DFT results

Within r²SCAN+U, BeAlTiO3(BO3) [#146] (temperature: 300) is found to have a lattice thermal conductivity in its best direction at 300 K by the Boltzmann equation in r2SCAN+U of 16.57 W/(m K), a mean lattice thermal conductivity with one isotope of each element at 300 K by the Boltzmann equation in r2SCAN+U of 15.81 W/(m K), a share of the heat-carrying phonons' scattering that is by four-phonon collisions at 300 K by the Boltzmann equation in r2SCAN+U of 2.9 %, a free path beyond which half of the heat is carried at 300 K by the Boltzmann equation in r2SCAN+U of 42.9 nm, a lattice thermal conductivity along a at 300 K by the Boltzmann equation in r2SCAN+U of 16.57 W/(m K) and a lattice thermal conductivity along b at 300 K by the Boltzmann equation in r2SCAN+U of 16.57 W/(m K).
Within r²SCAN+U, Mg2VO3 [#71] (temperature: 300, grain: 20) (remark: without scattering by spins) is found to have a lattice thermal conductivity in its best direction at 300 K by the Boltzmann equation in r2SCAN+U of 38.93 W/(m K), a mean lattice thermal conductivity with one isotope of each element at 300 K by the Boltzmann equation in r2SCAN+U of 36.72 W/(m K), a lattice thermal conductivity along a at 300 K by the Boltzmann equation in r2SCAN+U of 38.93 W/(m K), a lattice thermal conductivity along b at 300 K by the Boltzmann equation in r2SCAN+U of 30.96 W/(m K) and a lattice thermal conductivity along c at 300 K by the Boltzmann equation in r2SCAN+U of 34.63 W/(m K).
Within r²SCAN+U, CuPd2O3 [#66] (temperature: 300) (remark: without scattering by spins) is found to have a lattice thermal conductivity in its best direction at 300 K by the Boltzmann equation in r2SCAN+U of 59.56 W/(m K), a mean lattice thermal conductivity with one isotope of each element at 300 K by the Boltzmann equation in r2SCAN+U of 58.51 W/(m K), a lattice thermal conductivity along a at 300 K by the Boltzmann equation in r2SCAN+U of 59.56 W/(m K), a lattice thermal conductivity along b at 300 K by the Boltzmann equation in r2SCAN+U of 46.92 W/(m K) and a lattice thermal conductivity along c at 300 K by the Boltzmann equation in r2SCAN+U of 57.58 W/(m K).
Within r²SCAN+U, CsCoMn2O6 [C2/m] (temperature: 300) (remark: without scattering by spins) is found to have a lattice thermal conductivity in its best direction at 300 K by the Boltzmann equation in r2SCAN+U of 42.75 W/(m K), a mean lattice thermal conductivity with one isotope of each element at 300 K by the Boltzmann equation in r2SCAN+U of 28.30 W/(m K), a lattice thermal conductivity along a at 300 K by the Boltzmann equation in r2SCAN+U of 42.75 W/(m K), a lattice thermal conductivity along b at 300 K by the Boltzmann equation in r2SCAN+U of 40.47 W/(m K) and a lattice thermal conductivity along c at 300 K by the Boltzmann equation in r2SCAN+U of 4.22 W/(m K).
CdMn3In8O16 [#115] (temperature: 300, grain: 50) was studied in r²SCAN+U (remark: without scattering by spins), where its lattice thermal conductivity in its best direction at 300 K by the Boltzmann equation in r2SCAN+U equals 14.10 W/(m K), its mean lattice thermal conductivity with one isotope of each element at 300 K by the Boltzmann equation in r2SCAN+U equals 14.02 W/(m K), its lattice thermal conductivity along a at 300 K by the Boltzmann equation in r2SCAN+U equals 13.88 W/(m K), its lattice thermal conductivity along b at 300 K by the Boltzmann equation in r2SCAN+U equals 13.88 W/(m K) and its lattice thermal conductivity along c at 300 K by the Boltzmann equation in r2SCAN+U equals 14.10 W/(m K).
CaCu2O4 [#88] (temperature: 300, grain: 50) was studied in r²SCAN+U, where its lattice thermal conductivity in its best direction at 300 K by the Boltzmann equation in r2SCAN+U equals 19.91 W/(m K), its mean lattice thermal conductivity with one isotope of each element at 300 K by the Boltzmann equation in r2SCAN+U equals 16.81 W/(m K), its share of the heat-carrying phonons' scattering that is by four-phonon collisions at 300 K by the Boltzmann equation in r2SCAN+U equals 3.5 %, its free path beyond which half of the heat is carried at 300 K by the Boltzmann equation in r2SCAN+U equals 58.7 nm, its lattice thermal conductivity along a at 300 K by the Boltzmann equation in r2SCAN+U equals 14.96 W/(m K) and its lattice thermal conductivity along b at 300 K by the Boltzmann equation in r2SCAN+U equals 14.96 W/(m K).
Within r²SCAN+U, iron antimonate [#109] (temperature: 300) (remark: without scattering by spins) is found to have a lattice thermal conductivity in its best direction at 300 K by the Boltzmann equation in r2SCAN+U of 24.13 W/(m K), a mean lattice thermal conductivity with one isotope of each element at 300 K by the Boltzmann equation in r2SCAN+U of 22.44 W/(m K), a lattice thermal conductivity along a at 300 K by the Boltzmann equation in r2SCAN+U of 21.42 W/(m K), a lattice thermal conductivity along b at 300 K by the Boltzmann equation in r2SCAN+U of 21.42 W/(m K) and a lattice thermal conductivity along c at 300 K by the Boltzmann equation in r2SCAN+U of 24.13 W/(m K).
Ni9O14 [#2] was studied in r²SCAN+U (remark: without scattering by spins), where its lattice thermal conductivity in its best direction at 300 K by the Boltzmann equation in r2SCAN+U equals 23.28 W/(m K) and its mean lattice thermal conductivity with one isotope of each element at 300 K by the Boltzmann equation in r2SCAN+U equals 17.89 W/(m K).
Within r²SCAN+U, MgNiO2 [#141] (temperature: 300) (remark: without scattering by spins) is found to have a lattice thermal conductivity in its best direction at 300 K by the Boltzmann equation in r2SCAN+U of 37.62 W/(m K), a mean lattice thermal conductivity with one isotope of each element at 300 K by the Boltzmann equation in r2SCAN+U of 38.04 W/(m K), a lattice thermal conductivity along a at 300 K by the Boltzmann equation in r2SCAN+U of 37.62 W/(m K), a lattice thermal conductivity along b at 300 K by the Boltzmann equation in r2SCAN+U of 37.62 W/(m K) and a lattice thermal conductivity along c at 300 K by the Boltzmann equation in r2SCAN+U of 35.74 W/(m K).
MgVO2 [#123] (temperature: 300) was studied in r²SCAN+U (remark: without scattering by spins), where its lattice thermal conductivity in its best direction at 300 K by the Boltzmann equation in r2SCAN+U equals 43.63 W/(m K), its mean lattice thermal conductivity with one isotope of each element at 300 K by the Boltzmann equation in r2SCAN+U equals 42.59 W/(m K), its lattice thermal conductivity along a at 300 K by the Boltzmann equation in r2SCAN+U equals 43.63 W/(m K), its lattice thermal conductivity along b at 300 K by the Boltzmann equation in r2SCAN+U equals 43.63 W/(m K) and its lattice thermal conductivity along c at 300 K by the Boltzmann equation in r2SCAN+U equals 35.86 W/(m K).
lanthanum dititanate [#4] (temperature: 300) was studied in r²SCAN+U, where its lattice thermal conductivity in its best direction at 300 K by the Boltzmann equation in r2SCAN+U equals 2.40 W/(m K), its mean lattice thermal conductivity with one isotope of each element at 300 K by the Boltzmann equation in r2SCAN+U equals 1.95 W/(m K), its share of the heat-carrying phonons' scattering that is by four-phonon collisions at 300 K by the Boltzmann equation in r2SCAN+U equals 8.2 %, its free path beyond which half of the heat is carried at 300 K by the Boltzmann equation in r2SCAN+U equals 11.0 nm, its lattice thermal conductivity along a at 300 K by the Boltzmann equation in r2SCAN+U equals 2.40 W/(m K) and its lattice thermal conductivity along b at 300 K by the Boltzmann equation in r2SCAN+U equals 2.22 W/(m K).
spinel nickel germanate (temperature: 300) was studied in r²SCAN+U (remark: without scattering by spins), where its lattice thermal conductivity in its best direction at 300 K by the Boltzmann equation in r2SCAN+U equals 35.85 W/(m K), its mean lattice thermal conductivity with one isotope of each element at 300 K by the Boltzmann equation in r2SCAN+U equals 37.07 W/(m K), its lattice thermal conductivity along a at 300 K by the Boltzmann equation in r2SCAN+U equals 35.85 W/(m K), its lattice thermal conductivity along b at 300 K by the Boltzmann equation in r2SCAN+U equals 35.85 W/(m K) and its lattice thermal conductivity along c at 300 K by the Boltzmann equation in r2SCAN+U equals 35.85 W/(m K).